Computed values

compound  symmetry  case  method  remark  result
NbV<sub>2</sub>S<sub>6</sub>  Cm  -  PBEsol+DMFT  -  largest long-lived d-shell local moment in the paramagnetic state 0.598 μ_B; maximum equal-time d-shell moment 1.846 μ_B; quasiparticle mass enhancement factor m*/m<sub>b</sub> 1.503
wolframite InTaO<sub>4</sub>  P2/c  substitutional Lu on the Ta site, 1 in 4  DFT-HSE06  -  theoretical largest gap near E<sub>F</sub> 3.320 eV; theoretical HOMO-LUMO gap 1.556 eV; net μ<sub>spin</sub> per cell 2 μ_B; largest atomic spin magnetic moment 0.772 μ_B
CdPSe<sub>2</sub>S  -  substitutional Sb on the Se site in a sheet, 1 in 12  DFT-PBEsol  doubtful  substitution energy 1.53 eV
Sr<sub>2</sub>Ca<sub>2</sub>MgIn<sub>3</sub>  R3m  -  mBEEF  doubtful: it includes the strain energy of another functional's geometry  ΔE<sub>mix</sub> vs. R-3m Sr<sub>4</sub>MgIn<sub>3</sub> and R-3m Ca<sub>4</sub>MgIn<sub>3</sub> 8.395 meV/atom
Y<sub>3</sub>Sc<sub>2</sub>InN<sub>6</sub>  Cm  -  DFT-HSE06  -  theoretical largest gap near E<sub>F</sub> 1.596 eV; theoretical HOMO-LUMO gap 1.596 eV
chalcopyrite MgSiAs<sub>2</sub>  I-42d  substitutional Ru on the Mg site, 1 in 10  mTASK  -  net μ<sub>spin</sub> per cell 2.002 μ_B; largest atomic spin magnetic moment 1.388 μ_B
As2Te5  C2/m  neutral As vacancy, 35-atom cell, As-rich  HSE06+D3(BJ)  doubtful: it includes the strain energy of another functional's geometry  E<sub>form</sub> 1.63 eV
Mn<sub>2</sub>Ga<sub>2</sub>Sn  -  slab model of the (0001) surface, about 15 Å thick (on the ordered crystal's own axes), with Al for the outermost Ga  DFT-r2SCAN  -  WF 4.26 eV
In<sub>4</sub>AlGaAs<sub>4</sub>Sb<sub>2</sub>  C2/m  -  DFT-PBEsol  -  cell volume per atom 22.7 Å3/atom
Zr<sub>2</sub>CrIr<sub>2</sub>CuAl<sub>2</sub>  P-4m2  neutral Cu-on-Ir antisite defect (site 1 of 2), 32-atom cell, from the pure elements  r2SCAN+rVV10  doubtful: it includes the strain energy of another functional's geometry  E<sub>form</sub> 2.07 eV
Hg<sub>6</sub>TeS<sub>5</sub>  P1  -  PET-OMAD-S+D3(BJ) (machine-learned potential)  -  cell volume per atom 22.6 Å3/atom
Cu<sub>2</sub>CoBr<sub>4</sub>  I-42m  (1 0 1)-oriented surface, 9.9 Å film  DFT-HSE06  -  largest atomic spin magnetic moment 2.645 μ_B